clean β-Ga$_2$O$_3$(010) surface, F atom (bonded to Ga of the surface) of reacted MoF6 (split into F4Mo (on Ga and O) and 2 × F (on Ga)), adsorption density 0.73 nm⁻² by r2SCAN+rVV10 (remark: the surface is metastable, as it has a lower form; other products may be lower) -> interatomic distance of the F-Ga bond (adsorbate to substrate) 1.76 Å, z − z(top heavy atom of the adsorbate-free surface) 1.5 Å